| Crystal | Symmetry | Case | Theory | Remark | Result | expt. |
|---|---|---|---|---|---|---|
| ZrP₂O₆F₂ | P3̄m1, No. 164 | ultrathin sheet, 1 layer | r2SCAN+D3(BJ) | - | electron affinity 3.5 eV | - |
| L12 NbRu₃ | - | rhenium atom occupying a niobium lattice site (Re_Nb), 1 in 8 | GGA-PBEsol | - | density of states within about 0.4 eV of the Fermi level 1.030 states/eV per atom | - |
| VSnS₂Se₂ | Pm, No. 6 | ultrathin sheet, 2 layers | LDA | - | density of states within about 0.2 eV of the Fermi level 0.509 states/eV per atom; largest spin moment on one atom 0.805 μB | - |
| PtNi₃O₆ | R3, No. 146 | - | HLE16 | - | largest spin moment on one atom 1.392 μB | - |
| Ir₂Ni₈Zn | C2/m, No. 12 | - | GGA-PBEsol | without LO-TO splitting | highest zone-center phonon 273 cm⁻¹ | - |
| Pd6AlSn2 | P-62m | (10-10) surface, 18.2 Å film | HSE06 | - | work function 4.6 eV | - |
| CaMg₂Cu₄ | I4/mmm, No. 139 | neutral copper vacancy defect (Vac_Cu), 28-atom cell | AM05 | - | density of states within about 0.4 eV of the Fermi level 0.391 states/eV per atom | - |
| ZrTaSi (100) | P4/nmm, No. 129 | 5.7 Å film | HSE06 | - | work function 4.0 eV | - |
| PtAuGa₂ | P3̄m1, No. 164 | silicon atom occupying a gallium lattice site (Si_Ga), 5.56% Si | GGA-PBEsol | - | density of states within about 0.4 eV of the Fermi level 0.357 states/eV per atom | - |
| NbPd₂ | Immm, No. 71 | manganese atom occupying a niobium lattice site (Mn_Nb), 1 in 9 | GGA-PBEsol | - | density of states within about 0.4 eV of the Fermi level 0.641 states/eV per atom; spin polarisation near the Fermi level -1.48 %; net spin moment of the cell 2.386 μB; largest spin moment on one atom 3.152 μB | - |
| V₆Cr₅Al | C2/m, No. 12 | manganese atom occupying a vanadium lattice site (Mn_V) (next to 1 Al, 7 Cr and 6 V), 1 in 12 | HSE06 | - | substitution energy 1.9 eV | - |
| YCu₄Zn₂ | I4/mmm, No. 139 | - | GGA-PBEsol | - | density of states within about 0.2 eV of the Fermi level 0.467 states/eV per atom; shear modulus (Hill average) 42.09 GPa; Young's modulus (Hill average) 112.8 GPa; elastic constant C11 174.5 GPa; elastic constant C12 108.2 GPa; elastic constant C13 68.40 GPa | - |
| YNb₃Fe₈ | P3m1, No. 156 | - | r²SCAN | - | lattice constant a 4.964 Å; lattice constant c 8.127 Å | - |
| Mn₃Ge | Pm3̄m, No. 221 | - | HSE06 | - | theoretical band gap 0.0 eV | Mn3Ge (phase not stated): band gap 0 eV (a metal, no gap) |
| ordered Fe₃Sn₀.₅Si₀.₅ | P4/mmm, No. 123 | - | PBEsol+DMFT | - | largest lasting moment of a d shell in the paramagnet 2.386 μB; largest instantaneous moment of a d shell 2.626 μB | - |
| HfTiTa₂Ge₂ (100) | I4mm, No. 107 | 3.8 Å film | PET-OMat-S (machine-learned potential) | - | surface energy 2.0 J/m² | - |
| AcLaTl₂Te₃Se | Pm, No. 6 | - | r²SCAN | - | transverse speed of sound in a polycrystal 1.557 km/s; elastic Debye temperature 152.9 K | - |
| LiFePb₂O₆ (010) | C2/c, No. 15 | 7.9 Å film | HSE06 | not the ground state | ionization energy 5.7 eV | - |
| MgIn₇La₄Pt₂Li₂ | P1, No. 1 | - | GGA-PBEsol | doubtful: the cell and its end members may not have kept one structure | energy of mixing from Mg4La2PtLi and In4La2PtLi in the Amm2 structure -11.01 meV/atom | - |
| Ti3Nb3Ge4 | Amm2 | - | GGA-PBEsol | - | density of states within about 0.4 eV of the Fermi level 0.449 states/eV per atom | - |
| La₄Zn₂In (101̄1) | R3̄m, No. 166 | 8.9 Å film | r2SCAN+SOC | - | work function 2.8 eV | - |
| SrMg₄AgZn₂ | R3̄m, No. 166 | neutral native zinc interstitial (Znᵢ), 32-atom cell | HISS | - | density of states within about 0.4 eV of the Fermi level 0.343 states/eV per atom | - |
| Rb₂NaMnF₆ | I4/mmm, No. 139 | cobalt atom occupying a manganese lattice site (Co_Mn), 1 in 4 | N12 | doubtful: the moment doesn't fit the electron count, so bands are partly filled on this k-mesh | net spin moment of the cell 15.01 μB; largest spin moment on one atom 3.445 μB | - |
| Ca₂YAu₃ | Cmmm, No. 65 | neutral yttrium antisite on the calcium site (Y_Ca), 24-atom cell | HSE12s | - | density of states within about 0.4 eV of the Fermi level 0.522 states/eV per atom | - |